Calculated properties

Within ωB97M-V/SMD//B3LYP-D4 with 12 explicit outer waters, Au(H2O)2+ + C2H7NO = Au(C2H7NO)(H2O)+ + H2O (aqueous) (ligand, in any protonation state: ethanolamine) (remark: this method missed its lab check; the method's mean absolute error on like measurements is 1.8 log units) is found to have a log10 of the complex formation constant at 25 °C of 9.8 and a standard Gibbs free energy of reaction at 25 °C of -55.7 kJ mol⁻¹.

the aqueous equilibrium [Co(H2O)6]²⁺ + C2H3N ⇌ [Co(C2H3N)(H2O)5]²⁺ + H2O (ligand, in any protonation state: acetonitrile) was studied in LC-ωPBE-D3(BJ)/SMD//B3LYP-D4 with no outer waters (remark: the same calculation in ωB97M-V/SMD missed its lab check; the method's mean absolute error on like measurements is 8.8 log units), where its log10 of the complex formation constant at 25 °C equals 0.5.

Within ωB97M-V/SMD//B3LYP-D4 with no outer waters, the aqueous equilibrium [Ni(H2O)6]²⁺ + C3H4N2 ⇌ [Ni(C3H4N2)(H2O)5]²⁺ + H2O (ligand, in any protonation state: imidazole) (remark: this method missed its lab check; the method's mean absolute error on like measurements is 8.1 log units) is found to have a log10 of the complex formation constant at 25 °C of 5.5 and a standard Gibbs free energy of reaction at 25 °C of -31.7 kJ mol⁻¹.

the formation of [Cu(C7H6N2)(OH)(H2O)4]⁺ from [Cu(H2O)6]²⁺ and C7H5N2⁻ with release of H2O in aqueous solution (ligand, in any protonation state: benzimidazole) was studied in PBE0-D3(BJ)/SMD//B3LYP-D4 with no outer waters (remark: the same calculation in ωB97M-V/SMD missed its lab check; the method's mean absolute error on like measurements is 8.8 log units), where its log10 of the complex formation constant at 25 °C equals 15.5.

Within LC-ωPBE-D3(BJ)/SMD//B3LYP-D4 with no outer waters, the solution equilibrium [Ga(H2O)6]^3+ + C2H7NO <=> [Ga(C2H7NO)(H2O)4]^3+ + 2 H2O with water as the solvent (ligand, in any protonation state: ethanolamine) (remark: the same calculation in ωB97M-V/SMD missed its lab check; the method's mean absolute error on like measurements is 8.8 log units) is found to have a log10 of the complex formation constant at 25 °C of 11.4.

Within r²SCAN-D4/SMD//B3LYP-D4 with 12 explicit outer waters, the aqueous equilibrium [Sr(H2O)9]²⁺ + C2H3O2⁻ ⇌ [Sr(C2H3O2)(H2O)8]⁺ + H2O (ligand, in any protonation state: acetate) (remark: the same calculation in ωB97M-V/SMD missed its lab check; the method's mean absolute error on like measurements is 1.9 log units) is found to have a log10 of the complex formation constant at 25 °C of 1.0.

Within r²SCAN-D4/SMD//B3LYP-D4 with no outer waters, the aqueous-phase conversion of [Ru(H2O)6]³⁺ to [Ru(C6H5O3)(H2O)4]²⁺ by uptake of C6H5O3⁻ and loss of 2 H2O (ligand, in any protonation state: maltolate) (remark: the same calculation in ωB97M-V/SMD missed its lab check; the method's mean absolute error on like measurements is 8.8 log units) is found to have a log10 of the complex formation constant at 25 °C of 32.2.

the aqueous equilibrium [Zn(H2O)6]²⁺ + C3H2O4²⁻ ⇌ [Zn(C3H2O4)(H2O)4] + 2 H2O (ligand, in any protonation state: malonate) was studied in ωB97M-V/SMD//B3LYP-D4 with 12 explicit outer waters (remark: this method missed its lab check; the method's mean absolute error on like measurements is 1.8 log units), where its log10 of the complex formation constant at 25 °C equals 5.8 and its standard Gibbs free energy of reaction at 25 °C equals -32.9 kJ mol⁻¹.

the formation of the neutral complex [Fe(C3H2O4)(H2O)4] from [Fe(H2O)6]²⁺ and C3H2O4²⁻ with release of 2 H2O in aqueous solution (ligand, in any protonation state: malonate) was studied in r²SCAN-D4/SMD//B3LYP-D4 with 12 explicit outer waters (remark: the same calculation in ωB97M-V/SMD missed its lab check; the method's mean absolute error on like measurements is 1.9 log units), where its log10 of the complex formation constant at 25 °C equals 6.5.

the solution-phase binding step Cl⁻ + [CoCl4(H2O)2]⁻ ⇄ [CoCl5(H2O)]²⁻ + H2O (solvent: water) was studied in r²SCAN-D4/SMD//B3LYP-D4 with 12 explicit outer waters (remark: the same calculation in ωB97M-V/SMD missed its lab check; the method's mean absolute error on like measurements is 1.9 log units; a closed shell was kept, though an open one is lower; a species may have a lower form), where its log10 of the complex formation constant at 25 °C equals -6.0.

the solution-phase binding step Cl⁻ + [IrCl4(H2O)2]⁻ ⇄ [IrCl5(H2O)]²⁻ + H2O (solvent: water) was studied in DLPNO-CCSD(T)/CBS//B3LYP-D4 plus ωB97M-V/SMD solvation with no outer waters (remark: the same calculation in ωB97M-V/SMD missed its lab check; the method's mean absolute error on like measurements is 9.5 log units), where its log10 of the complex formation constant at 25 °C equals 4.8.

the solution-phase equilibrium C2H3O2⁻ + [Pb(H2O)6]²⁺ ⇌ [Pb(C2H3O2)(H2O)3]⁺ + 3 H2O (solvent: water) (ligand, in any protonation state: acetate) was studied in PBE0-D3(BJ)/SMD//B3LYP-D4 with 12 explicit outer waters (remark: the same calculation in ωB97M-V/SMD missed its lab check; the method's mean absolute error on like measurements is 2.2 log units), where its log10 of the complex formation constant at 25 °C equals 3.2.

the reaction of the [Cu(H2O)4]⁺ cation with the C4H5NO4²⁻ dianion in water to produce [Cu(C4H5NO4)(H2O)]⁻ plus 3 H2O (ligand, in any protonation state: iminodiacetate) was studied in LC-ωPBE-D3(BJ)/SMD//B3LYP-D4 with no outer waters (remark: the same calculation in ωB97M-V/SMD missed its lab check; the method's mean absolute error on like measurements is 8.8 log units), where its log10 of the complex formation constant at 25 °C equals 13.2.

the solution-phase equilibrium C3H3N2⁻ + [Zn(H2O)6]²⁺ ⇌ [Zn(C3H4N2)(OH)(H2O)3]⁺ + 2 H2O (solvent: water) (ligand, in any protonation state: pyrazole) was studied in ωB97M-V/SMD//B3LYP-D4 with no outer waters (remark: this method missed its lab check; the method's mean absolute error on like measurements is 8.1 log units), where its log10 of the complex formation constant at 25 °C equals 13.4 and its standard Gibbs free energy of reaction at 25 °C equals -76.4 kJ mol⁻¹.

Within LC-ωPBE-D3(BJ)/SMD//B3LYP-D4 with no outer waters, the conversion of [Pt(H2O)4]²⁺ to [Pt(C2H8N2)(H2O)2]²⁺ in water with uptake of one C2H8N2 and loss of 2 H2O (ligand, in any protonation state: ethylenediamine) (remark: the same calculation in ωB97M-V/SMD missed its lab check; the method's mean absolute error on like measurements is 8.8 log units) is found to have a log10 of the complex formation constant at 25 °C of 38.0.

Within LC-ωPBE-D3(BJ)/SMD//B3LYP-D4 with no outer waters, the solution-phase equilibrium C6H4NO2⁻ + [Zn(H2O)6]²⁺ ⇌ [Zn(C6H4NO2)(H2O)4]⁺ + 2 H2O (solvent: water) (ligand, in any protonation state: picolinate) (remark: the same calculation in ωB97M-V/SMD missed its lab check; the method's mean absolute error on like measurements is 8.8 log units) is found to have a log10 of the complex formation constant at 25 °C of 13.1.